According to HSE06-D3(BJ)//r2SCAN+rVV10, the reaction Hf(NO3)4 → Hf(NO3)3* + NO3* at a full inhibitor layer of acetic acid (bound by AcOH + OH* → C2H3O2* + H2O; 6.7 per nm²) on amorphous HfO2 with 6.7 OH per nm² (1.19 nm² cell) (remark: not checked against measurements; a surface atom is drawn up, over an unknown barrier; one patch of a glass that a learned potential made) has an energy of the adsorbed products relative to the separated reactants of 0.76 eV.